DFT results

trigonal Ti10AuSn6 (P-31m) was studied in DFT (r2SCAN), where its states at the Fermi level equals 0.55 per eV per atom.